Simulation summary

Calculations on the (1 0 0) face of ordered Mg₀.₅Zn₀.₅F₂ (P4̄2₁m) (4.7 Å film) with DFT-PBE yield an ionization potential of 8.91 eV. With DFT (r2SCAN), we obtain for the (11-20) surface of TiAl (P-6m2) (4.3 Å film) a work function of 3.77 eV. With DFT-PBE, we obtain for TaVO₄ (Cmmm) a volume of 11.3 Å³ per atom. With revPBE+D3(BJ), we obtain for the (10-10) surface of SnGe (P-3m1) (7.4 Å film, hydrogen-capped) a density of states within about 0.2 eV of the Fermi level of 0.050 states/eV per atom. Calculations on a sheet of Sn2GeS2Se4 (Cm) (2 layers) with PBE+D3(BJ) yield a calculated smallest direct gap of 0.287 eV. Calculations on the (100) surface of RuCoNiCu (I-4m2) (5.3 Å film) with DFT (r2SCAN) yield a calculated band gap of 0.00 eV. With vdW-DF-C09, we obtain for the (1 1 1) face of awaruite (FeNi₃) (8.1 Å film) (remark: doubtful) a spin polarisation near the Fermi level of -65.16 %. Calculations on the (1 1 0) face of half-Heusler FeNbSb (10.5 Å film) with DFT-PBE (remark: doubtful) yield a work function of 4.08 eV. With DFT-PBE, we obtain for a neutral missing phosphorus atom (V_P) in ordered InP₀.₅Sb₀.₅ (P3m1) (36-atom cell) a mean outward shift of the defect site's first shell of neighbours of -0.319 Å and a largest shift of a host atom of 1.313 Å. With DFT-PBEsol, we obtain for the (0 0 1) face of Ni (Fm3̄m) (5.2 Å film) a work function of 5.03 eV. In the lab, it shows a work function of 5.22 eV ((001) face). Calculations on InCa (I4/mmm) with DFT-PBEsol yield a volume of 27.3 Å³ per atom. With vdW-DF-C09, we obtain for the (101̄0) face of VTa₂C₃ (P3̄m1) (8.1 Å film) a density of states within about 0.2 eV of the Fermi level of 0.417 states/eV per atom. With PET-OMAD-S (machine-learned potential), we obtain for the (010) surface of HfTiMo2C4 (C2/m) (7.8 Å film) a surface energy of 3.14 J/m². With DFT-PBEsol, we obtain for a neutral missing germanium atom (V_Ge) (site 2 of 5) in ordered Ge₀.₆₂₅Si₀.₃₇₅ (Cm) (32-atom cell, Si-rich) (remark: doubtful) a formation energy of 2.41 eV. Calculations on MoWSe₂Te₂ (Pm) with PBE0@PBE yield a calculated band gap of 2.00 eV. With DFT-PBEsol, we obtain for KLaTi2O6 (I-42m) (remark: doubtful) a mean electron effective mass of 1.05 electron masses.